crystal	symmetry	case	theory	remark	result	expt.
SiGe	R-3m	-	HSE06@PBE	-	theoretical band-gap energy 0.97 eV	Si0.5Ge0.5 (alloy, amorphous): optical gap 1.45 eV (film, hydrogenated a-Si,Ge:H, about 50 at.% Ge, glow discharge, Tauc plot)
Ga3Te2S	P-3m1	-	SevenNet-l3i5 (machine-learned potential)	-	softest optical mode frequency at q = 0 (negative if unstable) 53.27 cm-1	-
Fe2PBi	P-6m2	-	CHGNet 0.3.0 (machine-learned potential)	-	volume per atom 16.2 Å³ per atom	-
MgCd5Se3Te3	P3m1	under uniaxial strain of -0.5% in the [0001] direction	DFT-PBEsol	-	volume per atom 30.9 Å³ per atom	-
CaAl2	P6/mmm	starting from the P6/mmm structure	vdW-DF-cx	-	Debye temperature ΘD from the average sound velocity 496.6 K	-
Sr2PtO2S2	Imm2	-0.5% uniaxial strain along [001]	DFT-PBE	-	a-axis lattice constant 4.132 angstrom; unit cell dimension b 4.604 angstrom; lattice constant c 14.09 angstrom; D_calc 5.780 g cm⁻³; average distance from each atom to its closest neighbor 2.280 angstrom; shortest O nearest-neighbour distance 2.040 angstrom	-
Pb3HfSn2S9	Cmmm	-	DFT-r2SCAN	-	theoretical band-gap energy 0.00 eV	-
CAsH6F	-	two-dimensional (2D) nanosheet	HSEsol	doubtful	valence band maximum below the vacuum level 7.62 eV	-
Ba2ZnN2	I4/mmm	-1% biaxial strain in the (100) plane	DFT-PBEsol	-	strain energy 1.819 meV per atom; direction-averaged in-plane stress σip (positive for tension) -1.255 GPa	-
MgPbCSe	R3m	-	MACE-MPA-0 (machine-learned potential)	without LO-TO splitting	highest optical phonon frequency at Γ 446 cm-1	-
InSbSeTe2	-	two-dimensional (2D) nanosheet, isotropic in-plane strain of +1%	HSEsol	-	theoretical min. direct gap 1.155 eV	-
LiF	-	at 7.5 gigapascals	GW (G0W0@PBE)	-	theoretical band-gap energy 14.60 eV	LiF (Fm-3m) at ambient pressure: band gap 13.6 eV (direct)